Simulation summary

According to ωB97X-D3(BJ), gaseous Rh(MeCp)(cod) (name: (1,5-cyclooctadiene)(methylcyclopentadienyl)rhodium) has a minimum Rh–C distance between central atom and ligand of 2.092 Å, a maximum Rh–C distance (central atom to ligand) of 2.277 Å and a MeCp-Rh-cod angle of 180 degrees.